[HSEsol] triclinic BeGa4Se7 (No. 1): computed Eg^dir = 2.13 eV, calculated density = 5.11 g/cm³